Computed values

MoVPtWSe8 (#3) by MS2 (remark: doubtful: it includes the strain energy of another functional's geometry) => mixing energy relative to MoVPt2Se8 and MoVW2Se8 in the P2 structure 33.77 meV per atom